We ran DFT-HSE06 on NiLi2O6I (R3, no. 146) (remark: doubtful: the run may have ended in a false, metastable or unconverged electronic or spin state) and found that its density of electronic states g(E) within roughly 0.4 eV on either side of the Fermi level is 0.198 states/eV per atom and its spin polarization near the Fermi level is 99.72 %. We ran DFT (LDA) on SnCuAg2 (Pmmn, no. 59) and found that its density of electronic states g(E) within roughly 0.4 eV on either side of the Fermi level is 0.275 states/eV per atom. When In_{Al} (next to 1 N) in Al8C3N4 (R-3m, no. 166) (1 in 24) is calculated with DFT-PBEsol, the density of electronic states g(E) within roughly 0.4 eV on either side of the Fermi level is 0.105 states/eV per atom. We ran DFT-PBEsol on Zn_{Al} (site 3 of 3) in Al5Sc4Ba (P4/mmm, no. 123) (1 in 20) and found that its density of electronic states g(E) within roughly 0.4 eV on either side of the Fermi level is 0.601 states/eV per atom. When Al_{Ge} (5-fold site) in NiLaGe3 (I4mm, no. 107) (1 in 15) is calculated with DFT-PBEsol, the density of electronic states g(E) within roughly 0.4 eV on either side of the Fermi level is 0.306 states/eV per atom. We ran HISS on neutral O_{i} in CrHf2Si2 (P4/mbm, no. 127) (30-atom cell) and found that its density of electronic states g(E) within roughly 0.4 eV on either side of the Fermi level is 0.381 states/eV per atom, its spin polarization near the Fermi level is -31.64 %, its total spin magnetic moment of the cell is 18.52 μB and its maximum local spin moment is 3.520 μB. We ran DFT-PBEsol on Fe substituting for Pd (site 3 of 5) in TaPd14Cu (P4/mmm) (1 in 28) (remark: doubtful: the average over energy may be far from the value at the Fermi level itself, and can even change the other way) and found that its density of electronic states g(E) within roughly 0.4 eV on either side of the Fermi level is 0.978 states/eV per atom. When Sb substituting for Sn (site 4 of 4) in Pd3Au4AgSn8 (P-3m1) (1 in 24) is calculated with DFT-HSE06, the density of electronic states g(E) within roughly 0.4 eV on either side of the Fermi level is 0.286 states/eV per atom. We ran OFR2 on Nb2C (Pnma, no. 62) and found that its density of electronic states g(E) within roughly 0.4 eV on either side of the Fermi level is 0.441 states/eV per atom. When neutral Co_{Fe} in CoFeZr4 (I422, no. 97) (24-atom cell) is calculated with DFT-HSE06, the density of electronic states g(E) within roughly 0.4 eV on either side of the Fermi level is 0.681 states/eV per atom. We ran DFT-r2SCAN on neutral La_{i} in In2Pd3La (P63/mmc, no. 194) (36-atom cell) and found that its density of electronic states g(E) within roughly 0.4 eV on either side of the Fermi level is 0.481 states/eV per atom. We ran DFT-r2SCAN on P_{N} (next to 6 Ti) in NbTi4CN4 (R-3m, no. 166) (8.33% P) and found that its density of electronic states g(E) within roughly 0.4 eV on either side of the Fermi level is 0.390 states/eV per atom. When neutral V_{Ba} (site 1 of 2) in Ru2ZrBa3O9 (P63/mmc, no. 194) (30-atom cell) is calculated with LAK, the density of electronic states g(E) within roughly 0.4 eV on either side of the Fermi level is 0.448 states/eV per atom. When 1T-HfTe2 is calculated with N12 (remark: doubtful), the density of electronic states g(E) within roughly 0.4 eV on either side of the Fermi level is 0.272 states/eV per atom. We ran HISS on ScAl2 (P63/mmc) and found that its density of electronic states g(E) within roughly 0.4 eV on either side of the Fermi level is 0.442 states/eV per atom. We ran PBEsol+SOC on La2CuAuIn6 (Amm2) and found that its density of electronic states g(E) within roughly 0.4 eV on either side of the Fermi level is 0.349 states/eV per atom. When GaMg3 (P-6m2, no. 187) is calculated with PBEsol+D3(BJ) (remark: doubtful), the density of electronic states g(E) within roughly 0.4 eV on either side of the Fermi level is 0.419 states/eV per atom. We ran DFT-PBEsol on a neutral Al vacancy (site 1 of 2) in RuRh2NiAl4 (Amm2) (32-atom cell) and found that its density of electronic states g(E) within roughly 0.4 eV on either side of the Fermi level is 0.223 states/eV per atom. We ran DFT-r2SCAN on La5P4Sb (C2/m, no. 12) and found that its density of electronic states g(E) within roughly 0.4 eV on either side of the Fermi level is 0.152 states/eV per atom. When neutral V_{Ag} in AgLaMg2 (F-43m, no. 216) (64-atom cell) is calculated with DFT-HSE06, the density of electronic states g(E) within roughly 0.4 eV on either side of the Fermi level is 0.538 states/eV per atom. When Ga_{Al} (site 1 of 2) in Al4TaTi3 (C2/m, no. 12) (1 in 16) is calculated with DFT-PBEsol, the density of electronic states g(E) within roughly 0.4 eV on either side of the Fermi level is 0.752 states/eV per atom. We ran DFT (LDA) on BiCoNb3 (P21/m, no. 11) and found that its density of electronic states g(E) within roughly 0.4 eV on either side of the Fermi level is 0.820 states/eV per atom. We ran DFT-PBEsol on neutral V_{Ca} in CdPdCa (Pnma, no. 62) (24-atom cell) and found that its density of electronic states g(E) within roughly 0.4 eV on either side of the Fermi level is 0.400 states/eV per atom. We ran DFT-r2SCAN on neutral Nb_{Zr} in NbZr2Si2 (P4/mbm, no. 127) (30-atom cell) and found that its density of electronic states g(E) within roughly 0.4 eV on either side of the Fermi level is 0.429 states/eV per atom.